isolated Ne⁰–Zn⁰ atom pair, collision: head-on, energy: CM frame, electronic state: lowest found; scalar-relativistic Hartree-Fock (remark: not checked against measurements); apsis of the collision at 1000 eV: 0.4179 angstrom; apsis of the collision at 3000 eV: 0.2741 angstrom
diamond cubic Si (Fd-3m), As on Si's site next to Pt on Si's site, charge 0, spin 1/2, about Cs symmetry, nucleus: Si with 4 Si at 2.35 to 2.39 Å, 3.79 Å from the atom with the most spin, mean of 2 alike; DD-PBE0 on HSE06 geometries (remark: the isotropic part lacks core polarization); ²⁹Si Fermi contact term: -22.6 MHz; anisotropic ²⁹Si hyperfine constant b (A∥ = a + 2b): -2.74 MHz
an isolated pair of neutral Li and Tc atoms, lowest electronic state found, spin-unrestricted; scalar-relativistic PBE0 (remark: unlike r2SCAN's); twice the total spin projection (2S_z) at 1.4 Å: 2
BMe3 adsorbed on fluorinated monoclinic HfO2(-111), with 18.3 F per nm², coverage 0.76 × 10¹⁴ cm⁻², molecular state; r²SCAN+rVV10 (remark: the surface is metastable, as it has a lower form); shortest non-bonded adsorbate B to surface F distance: 2.53 angstrom
gaseous Zn(tBu), name: (tert-butyl)zinc; ωB97X-D3(BJ); zero-point energy: 3.265 eV
bare Cu(111), ordered monolayer of the thiol C7H8S (R-SH → RS* + ½ H2, R = benzyl); BEEF-vdW on rev-vdW-DF2 geometries (remark: not checked against measurements; without the metal adatoms that real thiolates bind; a small difference, which magnifies errors); ΔE per added molecule (3.64 → 4.55 molecules/nm², ΔE < 0 favorable): -1.4 eV; ΔE per added molecule (4.55 → 5.21 molecules/nm², ΔE < 0 favorable): 2.8 eV
additional copper atom in the amorphous Y₂O₃ matrix, charge state 0, averaged over cells; HSE06 on r²SCAN geometries (remark: not checked against measurements; a learned potential made the glass; charge or spin leaves the guest in some cells); barrier for 10 Å migration out of its deepest site: 2.84 eV
180° ferroelectric domain wall parallel to (100) in the polar orthorhombic (Pca2_1) phase of Hf₀.₅Zr₀.₅O₂, with the tetragonal pattern kept and the polar layers in register, cations ordered in planes that alternate along c, at +1% biaxial strain across the polar axis; r²SCAN+rVV10 (remark: not checked against measurements); ΔP across the domain wall with O confined to its cation tetrahedron: 100.6 μC/cm²; normal expansion at the domain wall, δ⊥: 3 pm
interstitial H in a stack of amorphous ZrO2 between Pt(111) electrodes, 2.2 Å from the electrode's outer plane at interface 1, 9.9×10¹³ per cm²; GGA-PBEsol (remark: one site in one model); Bader electrons gained by the electrode from the defect: 0.37; net atomic charge of H from Bader analysis: 0.58 e
amorphous mixed oxide of indium, gallium and zinc in the atomic proportions 3:1:1, O atom (neighbours Zn at 1.96 Å (which has 4 O), Zn at 1.98 Å (5 O), Zn at 2.11 Å (4 O), In at 2.14 Å (5 O); 2.5 Å from the defect) at interstitial H (charge -1; as H on metal; nearest metals Ga at 1.7 Å, In at 1.8 Å, Zn at 2.7 Å, In at 3.2 Å and In at 3.3 Å); LAK on r²SCAN geometries (remark: such values missed their lab check; a learned potential made the glass; usually not the lowest form at this charge); ¹⁷O C_Q: -3.17 MHz; EFG asymmetry parameter η: 0.23
gaseous LaS, name: lanthanum monosulfide; ωB97X-D3(BJ); La–S interatomic distance: 2.373 angstrom
gas-phase reaction e + Se(CF₃)Cl → Se(CF₃) + Cl⁺ + 2e; ωB97M-V//ωB97X-D3(BJ) (remark: not checked against measurements); thermodynamic threshold energy at 0 K: 15.57 eV
bare Rh(111) slab, O atom (bonded to O, and to Rh of the surface) of intact adsorbed O2, areal coverage of 1.01 per square nanometer; r²SCAN on r²SCAN+rVV10 geometries; O Bader charge (ground state): -0.36 e; QTAIM charge of O in the presence of the core hole, including the hole's charge: -0.29 e; Bader electrons gained by the adsorbate upon core-hole creation (overestimates the charge transfer): 0.85
gaseous InFBr2, name: dibromofluoroindium; ωB97M-V//ωB97X-D3(BJ); Br 4p character of the orbital vacated on vertical ionization: 97 %; RMS radius of the orbital vacated by vertical ionization: 1.7 angstrom
gaseous PS2, name: phosphorus disulfide; ωB97M-V//ωB97X-D3(BJ) (remark: not checked against measurements; spin-contaminated); VIE: 9.27 eV
aqueous half-reaction [CoCl3(H2O)3] + e⁻ ⇌ [CoCl3(H2O)3]⁻; PBE0-D3(BJ)/SMD//B3LYP-D4 with no outer waters and a literature proton hydration energy (remark: the same calculation in ωB97M-V/SMD missed its lab check; the method's mean absolute error on like measurements is 0.38 V); E⁰ vs. standard hydrogen electrode: 1.90 V
amorphous mixed oxide of indium, gallium and zinc in the atomic proportions 1:1:4, O vacancy holding two H (charge +1; as two H on metals; the missing O was bonded to 1 In and 3 Zn; nearest metals Zn at 1.8 Å, Zn at 1.9 Å, Zn at 2.1 Å, In at 2.6 Å and Ga at 3.2 Å); HSE (remark: not checked against measurements; a learned potential made the glass); energy relative to the average of the two neighboring charge states (positive if this form is never stable): 2.17 eV
SiCl₃N(C(CH₃)(NCH(CH₃)₂))(CH(CH₃)₂)* → SiCl₂N(C(CH₃)(NCH(CH₃)₂))(CH(CH₃)₂)* + Cl* on Si-terminated CoSi₂(111); harmonic transition-state theory on RPBE//rev-vdW-DF2 (remark: a lower, chelated state may have been missed; the reactant is unbound in this method, so this means little); decadic logarithm of the forward rate coefficient in s⁻¹ at 200 °C: -3.6; decadic logarithm of the forward rate coefficient in s⁻¹ at 300 °C: -0.8; decadic logarithm of the forward rate coefficient in s⁻¹ at 400 °C: 1.2
monoclinic HfO₂, space group P21/c, doped with aluminum (12.5% of cation sites) and containing 3.12% compensating oxygen vacancies, epitaxially strained to the (001) plane of the polar phase at +2% biaxial strain, in its own lowest-energy orientation, single Hf₂₈Al₄O₆₂ SQS; r²SCAN+rVV10; effective coordination number of Al: 4.8; mean bond distance of Al to its bonded neighbours: 1.883 angstrom; effective coordination number of Hf: 6.4; mean bond distance of Hf to its bonded neighbours: 2.115 angstrom; effective coordination number of O: 3.2; mean bond distance of O to its bonded neighbours: 2.083 angstrom
amorphous sp² network of BN, reaction B-N + NH3 → B-NH2 + H-N of one molecule with one B-N bond, at a typical 1.5 Å bond making B–N–B angles of 114° and 115°, target B bonded to 3 N, leaving N to 3 B; r²SCAN+rVV10 (remark: barely checked against measurements; the glass is a bond-switching model; other bonds change too; probably about 0.2 eV too low, to judge by coupled cluster on molecules; the highest of 2 saddles; includes the molecule's move from another atom, where it may react more easily); barrier to reaction from the molecule's energetically most favourable state beside the bond: 1.77 eV
H₂_ads → 2 H_ads on Ir(111) (CO precoverage = 5.8 nm⁻²), surface cell area 1.03 nm²; RPBE//rev-vdW-DF2 (remark: not checked against measurements); reaction energy with each species adsorbed separately: -0.54 eV
GaN, F(N)-Vac(N) associate, at the lowest point of the migration energy curve; GGA-PBEsol (remark: the pair may not be bound; a rival form or path lies close; not checked against measurements); defect relaxation volume in charge state +3 at EF = E_VBM: 7.6 Å^3; V_rel (q = +3, EF = CBM): 24.4 Å^3
rutile GeO₂ (P4₂/mnm, no. 136), Vac(Ge)-Vac(O) associate, charge -1, spin 1/2, about Cs symmetry, nucleus: Ge with 6 O at 1.74 to 1.96 Å, 1.91 Å from the atom with the most spin; PBEsol on HSE06 geometries; ⁷³Ge quadrupolar coupling constant: 29.0 MHz; ∫(ρ↑ − ρ↓) dV over the atom's Voronoi cell: -0.007 electrons
Pt(MeCp)Me3 adsorbed on fluorinated wurtzite ZnO(10-10), with 11.9 F per nm², coverage 0.75 per nm², intact; r²SCAN+rVV10 (remark: the surface is metastable, as it has a lower form; a bond of the surface opens); shortest Pt-Zn bond length between adsorbate and surface: 2.62 angstrom; largest Δr(Pt–C) upon adsorption: 0.032 angstrom; largest adsorption-induced change in C-C bond length: 0.023 angstrom
Ru(0001) (clean surface), tricarbonyl(trimethylenemethane)ruthenium adsorbed on a full inhibitor layer of benzenethiol (bound by PhSH → C6H5* + S* + ½ H2; 1.9 per nm²), less one molecule per cell,, 1.57 nm² supercell; r²SCAN+rVV10 (remark: not checked against measurements); E_ads of the molecule (negative = bound): -3.92 eV
α-Al₂O₃ (R3̄c, no. 167), Ga(Al) center, charge -1, spin 1/2, about C3 symmetry, nucleus: Ga with 6 O at 2.00 to 2.26 Å, part of the defect and with the most spin; r²SCAN on HSE06 geometries (remark: this charge is never the stable one; the isotropic part lacks core polarization; in a test radical the isotropic part was over 25% off the all-electron value); A_iso(⁶⁹Ga): 8891 MHz; axial hyperfine coupling constant b of ⁶⁹Ga (with A∥ = a + 2b): 5.10 MHz
4H-SiC, P(Si)-Vac(Si) associate, 4H polytype, charge 0, spin 3/2, on the hexagonal site of Si and the quasi-cubic site of Si, about Cs symmetry, nucleus: Si with 4 C at 1.83 to 1.91 Å, 1.83 Å from the atom with the most spin; DD-PBE0 on HSE06 geometries (remark: the isotropic part lacks core polarization); ²⁹Si Fermi contact term: 9.21 MHz; anisotropic ²⁹Si hyperfine constant b (A∥ = a + 2b): -0.21 MHz
gas-phase reaction WF5 + SiH4 → WHF4 + SiH3F; transition-state theory on PBE0-D3(BJ) (remark: not checked against measurements); lg(k′/s⁻¹) at 200 °C and 100 Pa coreactant partial pressure, pseudo-first-order: -1.7; lg(k′/s⁻¹) at 300 °C and 100 Pa coreactant partial pressure, pseudo-first-order: -1.0; lg(k′/s⁻¹) at 400 °C and 100 Pa coreactant partial pressure, pseudo-first-order: -0.5
Ti(N(CH3)2)2(NH2)Cl2 adsorbed on N/Ti-terminated TiN(100); rev-vdW-DF2; d_max(Ti-Cl) within the adsorbate: 2.46 angstrom
reaction cyclo[CH(SiH3)CHCHCHCH]* → cyclo[CH(SiH2)CHCHCHCH]* + H* on Si/Ti-terminated C54-TiSi2(131) (axes a < b < c); harmonic transition-state theory on r²SCAN+rVV10//rev-vdW-DF2 (remark: the same calculation in rev-vdW-DF2 missed its lab check on barriers; an adsorbate has partly split); 300 °C reverse rate constant per site at unit coverages, log10(k/s⁻¹): 11.5
CH₃Br adsorbate on Mo(321); RPBE//rev-vdW-DF2 (remark: the same calculation in rev-vdW-DF2 missed its lab check); ΔE_ads (negative for stable adsorption): -0.41 eV; formation energy taking CH₄(g), HBr(g) and H₂(g) as reference states: 0.43 eV
InCl3 adsorbed on bare Ge(100), with buckled dimers (p(2×2)), coverage 0.78 per nm², intact; r²SCAN+rVV10 (remark: partly dissociated, with a bond stretched by over 18%; at best metastable, as a reacted form is lower in r2SCAN+rVV10); E_def,surf: 0.70 eV; distortion energy of the adsorbate, E_dist,ads: 2.19 eV; E_int between the deformed adsorbate and surface: -5.65 eV; ΔEc,nl on adsorption (nonlocal dispersion term): -0.34 eV; zero-point energy change upon adsorption (ΔZPE): 0.01 eV; ω_max of the adsorbate (harmonic): 372 cm^-1